First-principles data

According to r2SCAN+rVV10, a 6-layer stack of BN in Ab Ca Ab Bc Ab Bc stacking (stacking notation starts at the bottom, capitals mark anions) (remark: not checked against measurements) has a mean electrostatic potential at layer 5's atoms minus layer 4's (from the bottom) of -118.9 mV, an electron transfer upward from layer 4 to layer 5 of 3.29 ×10¹² cm⁻², a mean electrostatic potential at layer 6's atoms minus layer 5's (from the bottom) of 90.4 mV and an electron transfer upward from layer 5 to layer 6 of -3.00 ×10¹² cm⁻².